Calculated properties

formula; space group; case; method; remark; result
Zn/W co-doped tetragonal ZrO2 (P42/nmc) with 3.12% Zn and 3.12% W on the cation sites; -; zero pressure, one Zr30ZnWO64 SQS; HSE06 on r²SCAN+rVV10 geometries; not checked against measurements; "highest filled level relative to the polar Pca21 phase's (aligned at the anions) -0.19 eV; lowest empty level relative to the polar Pca21 phase's (aligned at the anions) 0.38 eV"
amorphous InGaZnO_x (In/Ga/Zn molar ratio 3/2/1); -; "O atom (bonded to 3 In; 3.66 Å from the defect) at an O vacancy (charge +2; the missing O was bonded to 4 In; nearest metals In at 2.3 Å, In at 2.5 Å, In at 2.6 Å, In at 2.9 Å and In at 3.2 Å)"; r2SCAN meta-GGA; "not checked against measurements; a learned potential made the glass; without the cell's charged background, about 0.2 eV higher per unit of positive charge; with the core hole its sign may differ"; "initial-state O 1s binding-energy shift (relative to its element's mean in the defect-free film) 0.36 eV; initial-state O 1s binding-energy shift (relative to the same atom without the defect) 0.33 eV"
gas-phase abstraction pathway from SiH3N(CH3)2 + Br to SiH3N(CH2)(CH3) + HBr; -; -; collision-limit rate theory on CCSD(T)//ωB97X-D3(BJ); "this method's rates of abstraction were about tenfold off measurements; no saddle was found, and the real rate may be far lower"; "log10 of an upper bound on the rate constant in cm³ molecule⁻¹ s⁻¹ (100 °C, high-pressure limit) -10.2; log10 of an upper bound on the rate constant in cm³ molecule⁻¹ s⁻¹ (200 °C, high-pressure limit) -9.8; log10 of an upper bound on the rate constant in cm³ molecule⁻¹ s⁻¹ (300 °C, high-pressure limit) -9.5; log10 of an upper bound on the rate constant in cm³ molecule⁻¹ s⁻¹ (400 °C, high-pressure limit) -9.4"
a Ge dangling bond (backed by three Ge) near the interface of GeO2 on Ge(001); -; 0.9 Å into the Ge from interface 1, total charge 0, reaction: Ge-Cl + H2O → Ge-OH + HCl; r²SCAN+rVV10; "one path at one site in one model; not checked against measurements"; forward barrier 0.97 eV
WO3 (amorphous); -; reaction W-O + HBr → W-Br + H-O of one molecule with one W-O bond, minimum over the sampled bonds of this type; rev-vdW-DF2 on r²SCAN+rVV10 geometries; "barely checked against measurements; a learned potential made the glass; its cells are open ones, with large voids; probably about 0.2 eV too low, to judge by coupled cluster on molecules; the search is unsure in glasses with a metal; the molecule may have easier ways to react; the attacked bond doesn't fully break"; transition-state energy (relative to the free gas and the empty glass) -0.14 eV
substrate-free Hf0.5Zr0.5O2 film with a thickness of 8 cation layers, cut parallel to the (101) plane of the polar Pca21 crystal; -; spontaneous polarization along c, Hf/Zr/Hf/Zr plane sequence, top and bottom surfaces each with 3 NH3 added per 37 Å²; PBEsol on r²SCAN+rVV10 geometries; "not checked against measurements; it may have no barrier to the lower form; some molecules are loosely bound and turn easily; sensitive to the arrangement of H; only metastable"; vacuum level at the polarization's positive face minus that at its negative face -0.95 eV
cubic Al2Au; Fm-3m, cubic; point defect Zn_Al; r2SCAN meta-GGA; not checked against measurements; solution energy (against bulk Zn and bulk Al) 0.53 eV
cubic Ir; Fm-3m, cubic; random distribution of Ga on the Ir sublattice, c = 12.0/100 per lattice site, no phonons, direction-averaged; r²SCAN + Kubo-Greenwood on PBEsol geometries; -; "residual resistivity 52.6 μΩ cm; residual resistivity per defect concentration 4.4 μΩ cm per % of sites"
H_i in the interface region of HfO2 on Ga-terminated GaAs(001); -; 2.5 Å into the GaAs from interface 2, the lower cation-terminated (001) face of GaAs against HfO2, bonded to 1 As at charge +1, bonded to 1 Ga at charge -1; r2SCAN meta-GGA; "one site in one model; one charge is only metastable; the same calculation in HSE06 missed its lab check"; transition level above valence band of GaAs (+1/0) 0.89 eV
amorphous SiO2 with 4.1 OH per nm²; -; band of the symmetric N-C stretch of CH3 bonded to N (2 modes per cell) at the reacting site before the step O-H* + O-Hf(C5H5)(NMe2)2* → (O)2Hf(C5H5)(NMe2)* + HNMe2 (earlier: HfCp(NMe2)3 binds at O-H and loses NMe2 as HNMe2), 1.5 nm² cell; rev-vdW-DF2; "not checked against measurements; one small patch, and a learned potential made the glass"; infrared intensity (per cell, field normal to the surface) 32 km/mol
amorphous Si40C44H60 (SiC:H, [H] = 42 at.%); -; reaction Si-C + HCl → Si-Cl + H-C of one molecule with one Si-C bond, one Si–C bond (1.9 Å, chosen for a low saddle-point energy), Si under attack 4-fold coordinated by C, leaving C 4-fold by Si at 84°, 104° and 136° to the bond; transition-state theory on r²SCAN+rVV10; "not checked against measurements; the glass is a bond-switching model; may be several orders of magnitude too high; the highest of 2 saddles; rough, as the saddle's unstable mode wasn't resolved; no tunnelling or back reaction"; "log10 of the rate constant in s⁻¹ (once the molecule is beside the bond, 25 °C) 0.4; log10 of the rate per bond in s⁻¹ (in equilibrium with the gas at 1 bar, 25 °C) -4.1"
amorphous Al2O3 with 7.2 OH per nm²; -; "N atom (in a molecule with no bond to the surface; bonded to 3 Si) of intact adsorbed trisilylamine, coverage 0.90 per nm²"; r²SCAN ΔSCF on r²SCAN+rVV10 geometries; "not checked against measurements; one small patch, and a learned potential made the glass; the surface is metastable, as it has a lower form"; "core-level N 1s binding-energy shift (relative to N bonded to 3 Si in gaseous SiH3(NSi2H6)) -1.26 eV; initial-state part of the N 1s shift (relative to N bonded to 3 Si in gaseous SiH3(NSi2H6)) -0.40 eV; final-state (screening) part of the N 1s shift (relative to N bonded to 3 Si in gaseous SiH3(NSi2H6)) -0.86 eV"
monoclinic ZrO2; P21/c; La on Zr's site next to Ti on Zr's site, charge 0, spin 1/2, about C1 symmetry, nucleus: Zr with 7 O at 2.02 to 2.36 Å, 2.18 Å from the atom with the most spin; HSE06 hybrid DFT; "a lower, rearranged state exists; the isotropic part is numerically unsure by about 3 MHz; the isotropic part lacks core polarization"; isotropic ⁹¹Zr hyperfine coupling a 13.2 MHz
Bi_1 on Re(0001); -; -; transition-state theory on PBEsol with r²SCAN+rVV10's prefactor; the same calculation in r2SCAN+rVV10 missed its lab check on barriers; "rate per path of hopping in the easiest direction (25 °C) 1.7e+10 s⁻¹; rate per path of hopping in the easiest direction (100 °C) 3.8e+10 s⁻¹"
beta-Si3N4; P63/m; Hf on Si's site next to a vacancy of N, on the N site with 3 Si neighbours at a mean 1.74 Å, net spin 1 μB at charge -2 and 0 μB at charge -3; HISS; such values missed their lab check; "relaxation energy (charge -2, from the geometry of charge -3) 1.25 eV; Huang Rhys factor (charge -2, from the geometry of charge -3) 22; effective phonon energy (charge -2, along the -2/-3 configuration coordinate) 51 meV; relaxation energy (charge -3, from the geometry of charge -2) 0.70 eV; Huang Rhys factor (charge -3, from the geometry of charge -2) 16; effective phonon energy (charge -3, along the -2/-3 configuration coordinate) 34 meV"
Me3SiNMe2/bare TiC(100); -; molecular adsorbate, areal density 0.82 nm⁻²; rev-vdW-DF2; -; shortest bond from adsorbate N to surface Ti 2.59 Å
clean (111) surface of bixbyite Y2O3; -; reaction Y* + Hdmae(g) → Y(dmae)* + H* (on O) (dmae = 2-dimethylaminoethoxide) at a top Y atom (originally bonded to 5 O), A = 1.94 nm² per surface cell; RPBE//r²SCAN+rVV10; "not checked against measurements; a state may be metastable"; reaction energy of the ligand's uptake -1.54 eV
aqueous Si-O scission with HF as the etching species (Si(OH)2F-OSi(OH)3 cluster for SiO2); -; etchant 1 mol dm⁻³, 1 additional explicit solvent water, associative mechanism; DLPNO-CCSD(T)/CBS//B3LYP-D4 plus ωB97M-V/SMD solvation; this method missed its lab check; "Gibbs energy of the fourth transition state relative to the separated reactants (Si-O breaks, 25 °C) 38.5 kJ/mol; Gibbs energy of the product complex relative to the separated reactants (25 °C) 12.5 kJ/mol"
wurtzite GaN; P63mc; interstitial W, charge 0, atom: N with 1 W at 1.81 Å and 2 Ga at 1.86 to 1.98 Å, 1.8 Å from the defect; PBEsol ΔSCF on r²SCAN geometries; "such values missed their lab check; metastable, as the same atoms form a lower defect; less sure, as charge may have moved towards the hole"; core-level N 1s binding-energy shift (relative to the perfect crystal) -0.57 eV
bare monoclinic HfO2(-111); -; "C atom (in C8H24N4Ta; bonded to 3 H and N; one of 8 alike) of the adsorbed product of the step Ta(NMe2)5 → Ta(NMe2)4* + NMe2*, coverage 0.76 per nm²"; r²SCAN ΔSCF on r²SCAN+rVV10 geometries; "its lab check passed, but had no case like this; the product may have lower forms"; core-level C 1s binding energy (from the vacuum level of the adsorbate-free surface, calibrated to one measured line) 290.92 eV
trigonal Al3Pt2; P-3m1, trigonal; freestanding 1.04 nm thick membrane with (0001) surface orientation, made, 10 atomic layers thick, terminated on each side by Al 0.97 Å above the next Pt plane before relaxation, current in the [1-100] direction at 300 K; RPBE on rescaled r²SCAN geometries; not checked against measurements; "ballistic conductance per width 5.96 G₀/nm; ballistic conductance per cross-sectional area 0.439 ×10¹⁵ S/m²; ratio to the bulk's ballistic conductance per area 0.923; ratio to the bulk's conductivity (at the same constant relaxation time) 0.931"
Ga-Zn-O in the amorphous phase (Ga:Zn at. ratio 1:1); -; "Ga atom (neighbours O at 1.81, 1.82 and 1.88 Å; H at 1.66 Å; nearest metal Zn at 2.93 Å; 1.66 Å from the defect) at an O vacancy holding two H (charge +2; as one H on metal and a hydroxyl; the missing O was bonded to 2 Ga and 1 Zn; nearest metals Zn at 1.7 Å, Ga at 1.8 Å, Ga at 3.0 Å, Ga at 3.1 Å and Ga at 3.6 Å)"; LAK on r²SCAN geometries; "such values missed their lab check; a learned potential made the glass; includes a lasting rearrangement of the glass"; "quadrupole coupling C_Q of ⁷¹Ga -14.3 MHz; field-gradient asymmetry η 0.43"
bare Cu(111); -; "O atom (in OH; bonded to H, and to 3 Cu of the surface) of the adsorbed product of the step H2O → OH* + H* (H2O dissociates at a bond to H), coverage 1.14 per nm²"; RPBE ΔSCF on r²SCAN+rVV10 geometries; the product may have lower forms; core-level O 1s binding energy (from the Fermi level, calibrated to one measured line) 531.21 eV
elementary step SiHCl3* → Cl* + SiHCl2* on an Si-terminated MnP-type RhSi(011) slab (lattice setting b < a < c) carrying 12.6 preadsorbed Si per nm²; -; lateral cell area: 1.58 nm²; rev-vdW-DF2; "this method missed its lab check on clean surfaces' barriers; the search may have missed a lower arrangement of the layer; the saddle is mainly another motion than the bond's breaking"; "activation barrier from the adsorbed reactant 0.42 eV; energy of the transition state relative to the gas-phase reactant -0.03 eV"
interstitial Zr inside the layer in free-standing monolayer ZrNCl (β); -; -; rev-vdW-DF2; "the same atoms are lower as another defect; not checked against measurements"; binding energy of the free neutral atom to the sheet (positive if bound) 3.03 eV
amorphous InGaZnO_x (In/Ga/Zn molar ratio 4/1/1); -; "O atom (bonded to 1 In, 1 Ga and 1 Zn; 3.58 Å from the defect) at an O vacancy holding one H (charge +1; as H on metal; the missing O was bonded to 2 In, 1 Ga and 1 Zn; nearest metals Ga at 1.9 Å, In at 2.3 Å, Zn at 2.5 Å, In at 2.7 Å and In at 3.9 Å)"; r2SCAN meta-GGA; "not checked against measurements; a learned potential made the glass; without the cell's charged background, about 0.2 eV higher per unit of positive charge; with the core hole its sign may differ"; "initial-state O 1s binding-energy shift (relative to its element's mean in the defect-free film) 0.37 eV; initial-state O 1s binding-energy shift (relative to the same atom without the defect) 0.08 eV"
tetragonal rutile SnO2; -; V_Sn-Sb_Sn pair, ground-state configuration in each charge state; HSE06 hybrid DFT; not checked against measurements; "change in formation energy at a hydrostatic volume change of -1.5% (charge -3, Fermi level at the valence band top) 105 meV; change in formation energy at a hydrostatic volume change of +1.5% (charge -3, Fermi level at the valence band top) -131 meV; change in formation energy at -2% biaxial strain in the (001) plane (charge -3, Fermi level at the valence band top) 215 meV; change in formation energy at +2% biaxial strain in the (001) plane (charge -3, Fermi level at the valence band top) -316 meV; change in formation energy at -1% strain under uniaxial stress along [100] in the most favourable orientation (charge -3, Fermi level at the valence band top) 32 meV; change in formation energy at +1% strain under uniaxial stress along [100] in the most favourable orientation (charge -3, Fermi level at the valence band top) -24 meV"
layered hexagonal Al0.75Sc0.25N alloyed with Ca and Zr (8.33% and 8.33% of the cation sublattice, respectively), flat layers imposed; -; zero pressure, one Al28Sc12Zr4Ca4N48 SQS; r²SCAN+rVV10; not checked against measurements; "lattice constant a 3.492 Å; lattice constant c 4.377 Å"
wurtzite ZnO; P63mc; F on O's site next to interstitial H, net spin 1 μB at charge +1 and 0 μB at charge 0; HSE06 hybrid DFT; "one charge is never the lowest (negative U); the pair isn't bound at some charges"; "transition level above valence band (+1/0) 1.18 eV; transition level below conduction band (+1/0) 1.36 eV"
ZrO2/SiO2 on a (001)-oriented silicon substrate; -; "Si atom (bonded to 4 Si at 2.37 to 2.40 Å; 6.7 Å from the defect's centre; 1.6 Å into the Si from the Si/SiO2 interface at the channel's upper face) at interstitial H (charge -1; 2.7 Å into the amorphous SiO2 from the SiO2/ZrO2 interface nearest the channel's upper face) in a stack"; PBEsol ΔSCF on HSE06 geometries; "atoms' shifts narrowly missed their lab check; one small model of the interface; the frozen core made Si's shifts 12% too large in test molecules"; "core-level Si 2p binding-energy shift (relative to the mean line inside the Si without the defect) -0.07 eV; initial-state part of the Si 2p shift (relative to the mean line inside the Si without the defect) -0.19 eV; final-state (screening) part of the Si 2p shift (relative to the mean line inside the Si without the defect) 0.12 eV"
α-quartz GeO2; P3121, trigonal; point defect Mg_Ge, total magnetic moment 0 μB for q = 0 and 1 μB for q = -1, metastable configuration at q = -1; HISS + one-dimensional multiphonon theory with HSE06 coupling; "it has rearranged away from the named sites; one vibration describes it poorly; such values missed their lab check badly, and real capture can be far faster"; direct multiphonon capture cross-section at 300 K (electron capture at charge 0) 1.2e-21 cm²
the gas-phase protolysis Hf(CH3O)3(NH2) + NH3 → Hf(CH3O)2(NH2)2 + CH3OH; -; -; transition-state theory with Eckart tunneling on r²SCAN-D4//ωB97X-D3(BJ); the same calculation in ωB97M-V missed its lab check on rates; "log10 of the rate constant in cm³ molecule⁻¹ s⁻¹ (100 °C, high-pressure limit) -19.1; log10 of the rate constant in cm³ molecule⁻¹ s⁻¹ (200 °C, high-pressure limit) -17.0; log10 of the rate constant in cm³ molecule⁻¹ s⁻¹ (300 °C, high-pressure limit) -16.2; log10 of the rate constant in cm³ molecule⁻¹ s⁻¹ (400 °C, high-pressure limit) -15.7"